First-principles data

Crystal	Symmetry	Method	Average volume per atom [A^3/atom]
TaV3Ru6	P21/m	r2SCAN	13.9